First-principles data

formula, symmetry, functional, cell volume per atom [Å3/atom]
Mn3Co2As5, "P6_3/mmc, no. 194", DFT (r2SCAN), 16